Calculated properties

HfPdGa (P6_3/mmc, no. 194) by DFT-r2SCAN -> zz component of the Hf electric-field-gradient tensor in its principal axis system -11.4 ×10²¹ V/m², asymmetry parameter of the electric field gradient at Hf 0.01, abs(C_Q) for Hf 928 MHz, highest pure quadrupole resonance frequency of hafnium 199 MHz, zz component of the Pd electric-field-gradient tensor in its principal axis system 10.1 ×10²¹ V/m², asymmetry parameter of the electric field gradient at Pd 0.01
RaPbF6 (R-3) by DFT-r2SCAN -> average Bader charge of Ra 1.81 e, average Bader charge of Pb 2.49 e, average Bader charge of F -0.72 e
BaRh4Sb12 (Im-3, no. 204), 121Sb Mössbauer spectrum by r2SCAN+rVV10 -> Sb isomer shift relative to InSb -0.70 mm/s, Sb quadrupole interaction eQV_zz 5.77 mm/s, zz component of the Sb electric-field-gradient tensor in its principal axis system -13.2 ×10²¹ V/m², asymmetry parameter of the electric field gradient at Sb 0.46
C15H18N2O5 (P-1, no. 2) by r2SCAN+rVV10 shifted to the HSE06 gap -> refractive index in the long-wavelength limit 1.86, clamped-ion dielectric permittivity ε(∞) 3.45, index of refraction at 589 nm 1.98, birefringence in the long-wavelength limit 0.616, double refraction for 589 nm light 0.824, direct-transition absorption onset at α = 1 × 10⁴ cm⁻¹ 3.41 eV
Na2Mn2SnS6 (C2/m) by DFT-r2SCAN -> m_e* 3.30 m₀
AgAuIn2Se4 (I-42m, no. 121) by r2SCAN+rVV10 -> density of states at the Fermi level with spin-orbit coupling 0.00 per eV per atom
KNa2PuBr6 (R3, no. 146) by r2SCAN+rVV10 -> electron DOS effective mass 25 m₀, effective density of states for electrons at T = 300 K 3.1e+21 cm^-3, gap to the next-higher conduction band in the same spin channel 0.00 eV, E_CBM(opposite spin) − E_CBM 1.68 eV, density-of-states mass m_d* for holes 22 m₀, N_v at 300 K 2.6e+21 cm^-3
Hf6Ru5Rh (Immm, no. 71) by DFT-r2SCAN -> CIE 1976 lightness 74, CIELAB a* (+ red, − green) 2, CIELAB b* 4, chroma (C*_ab) 4